Computed values

With DFT-r2SCAN, we obtain for the (001) aragonite-type lanthanum borate surface (top layer O, then La, from the bulk band edges) a VBM depth below vacuum of 5.4 eV.
Calculations on the (100) Ba6Hf5S16 surface (I4/mmm) (top layer Ba6Hf5S16, then Ba6Hf5S16, from the bulk band edges) with r2SCAN+rVV10 yield a VBM depth below vacuum of 5.0 eV.
With DFT-HSE06, we obtain for the (001) Ca2SiF8 surface (C2/m) (top layer Ca, then 3 F, from the bulk band edges) a VBM depth below vacuum of 8.7 eV.
With DFT-r2SCAN, we obtain for the (001) Y2MoO6 surface (P4_2/mnm) (top layer Y, then 2 O, from the bulk band edges) a VBM depth below vacuum of 4.2 eV.
With DFT-HSE06, we obtain for the (0001) BaMg2P2 surface (P-3m1) (top layer Mg, then P, from the bulk band edges) a VBM depth below vacuum of 4.3 eV.
With DFT-r2SCAN, we obtain for the (011) CuAlTeSe surface (I2_12_12_1) (top layer Cu, then Se, from the bulk band edges) a VBM depth below vacuum of 5.1 eV.
With DFT-HSE06, we obtain for the (001) CuCrSnS4 surface (Imma) (top layer 2 S, then 2 Sn, from the bulk band edges) a VBM depth below vacuum of 6.0 eV.
Calculations on the (10-10) K3NaP2O6F2 surface (P-3m1) (top layer a half layer of KNa, then 2 O, from the bulk band edges) with DFT-r2SCAN yield a VBM depth below vacuum of 4.9 eV.
With DFT-r2SCAN, we obtain for the (0001) barium aluminate surface (P6_322) (top layer Al, then 3 O, from the bulk band edges) a VBM depth below vacuum of 6.3 eV.
Calculations on the (001) tetragonal aluminum sulfide surface (top layer 2 S, then 2 Al, from the bulk band edges) with DFT-r2SCAN yield a VBM depth below vacuum of 6.1 eV.
Calculations on the (210) Sr6ZrO8 surface (Fm-3m) (top layer O, then 2 Sr (out of Sr2ZrO2) and O, from the bulk band edges) with DFT-r2SCAN yield a VBM depth below vacuum of 4.2 eV.
Calculations on the (100) Mg6Bi2PN surface (Fm-3m) (top layer a half layer of Bi, then Mg, from the bulk band edges) with DFT-r2SCAN yield a VBM depth below vacuum of 4.3 eV.
With DFT-HSE06, we obtain for the (20-1) KGdPdO3 surface (C2/m) (top layer O, then K, from the bulk band edges) a VBM depth below vacuum of 5.3 eV.
Calculations on the (12-1) K3CeP2S8 surface (P2_1/c) (top layer K4S2, then K2Ce2S10, from the bulk band edges) with r2SCAN+rVV10 yield a VBM depth below vacuum of 4.0 eV.
With DFT-HSE06, we obtain for the (001) CuCrZrS4 surface (Imma) (top layer 2 S, then 2 Zr, from the bulk band edges) a VBM depth below vacuum of 5.8 eV.
Calculations on the (001) CuCrHfS4 surface (Imma) (top layer Hf2S4, then Cu, from the bulk band edges) with DFT-r2SCAN yield a VBM depth below vacuum of 5.4 eV.
Calculations on the (110) Na2AgAs surface (Cmcm) (top layer Na, then As, from the bulk band edges) with DFT-r2SCAN yield a VBM depth below vacuum of 3.1 eV.
Calculations on the (10-10) rhombohedral barium titanate surface (R3m) (top layer a half layer of O, then BaTiO, from the bulk band edges) with DFT-HSE06 yield a VBM depth below vacuum of 7.0 eV.
Calculations on the (11-20) Sr3In(BO3)3 surface (R-3) (top layer SrO, then Sr, from the bulk band edges) with DFT-HSE06 yield a VBM depth below vacuum of 5.2 eV.
With DFT-HSE06, we obtain for the (010) surface of BaNd2NiO5 (Immm) (ending in 2 O over BaNd2NiO, from the bulk band edges) (remark: 4f levels left out) a VBM depth below vacuum of 6.0 eV.
With DFT-HSE06, we obtain for the (102) CdBeTe2 surface (I-42d) (top layer Te, then Cd2Be2Te2, from the bulk band edges) a VBM depth below vacuum of 5.7 eV.
With DFT-HSE06, we obtain for the (10-10) langasite-type CTGS surface (top layer O, then Ca, from the bulk band edges) a VBM depth below vacuum of 8.8 eV.
With DFT-r2SCAN, we obtain for the (100) BaY4Si5O17 surface (P2_1/m) (top layer 2 O, then Y2O7, from the bulk band edges) a VBM depth below vacuum of 6.8 eV.
With r2SCAN+U, we obtain for the (001) Ca2GaMoO6 surface (P2_1/c) (top layer a half layer of Ca2O2, then 2 O, from the bulk band edges) a VBM depth below vacuum of 3.0 eV.
With r2SCAN+U, we obtain for the (001) Sr2MnWO6 surface (P2_1/c) (top layer O, then 2 Sr, from the bulk band edges) a VBM depth below vacuum of 3.2 eV.
Calculations on the (001) Ba2Cd2Sb3 surface (C2/m) (top layer Ba, then Sb, from the bulk band edges) with r2SCAN+rVV10 yield a VBM depth below vacuum of 3.2 eV.
With DFT-HSE06, we obtain for the (101) surface of Ba2Mn2OSe2F2 (I4/mmm) (ending in MnO over Ba, from the bulk band edges) a VBM depth below vacuum of 3.6 eV.
Calculations on the (11-1) Ag2InGaTe2Se2 surface (C2) (top layer Ag, then Se, from the bulk band edges) with DFT-HSE06 yield a VBM depth below vacuum of 5.7 eV.
With DFT-HSE06, we obtain for the (010) C14H12CdN8S2 surface (P-1) (top layer H, then H and C, from the bulk band edges) a VBM depth below vacuum of 6.4 eV.
With DFT-r2SCAN, we obtain for the (100) 6H-perovskite Ba3CaSb2O9 surface (top layer 2 O, then O, from the bulk band edges) a VBM depth below vacuum of 6.4 eV.
With DFT-r2SCAN, we obtain for the (10-10) BaIrSbO6 surface (P312) (top layer a half layer of BaO2, then Sb, from the bulk band edges) a VBM depth below vacuum of 4.8 eV.
Calculations on the (100) Rb2KFeF6 surface (Fm-3m) (top layer F, then 2 Rb, from the bulk band edges) with DFT-HSE06 yield a VBM depth below vacuum of 7.6 eV.